First-principles data

ADP (force field) gives hcp nickel (shear strain of +3% between the [1-100] and [11-20] directions) a min. optical phonon freq. at Γ (imag. as negative) of 136.2 cm^-1. rVV10 gives HfNb₂Te₆ (P-31m) a cell volume per atom of 29 Å³ per atom. PET-OMat-S+D3(BJ) (machine-learned potential) gives ordered BiSeI₀.₇₅Br₀.₂₅ (Cm) a G_Hill of 7.91 GPa, a Hill-averaged Young's modulus of 20.63 GPa, a maximum zone-centre vibrational frequency of the computational cell of 177.2 cm^-1, a BiSeI–BiSeBr mixing energy (P21/m endmembers as reference) of 1.549 meV per atom and a Hill-averaged Poisson ratio of 0.304. hybrid DFT (HSE06) predicts that NbWTa₂Si₄ (Pmm2) (remark: doubtful: it includes the strain energy of another functional's geometry) has an enthalpy of formation of -0.3 eV per atom.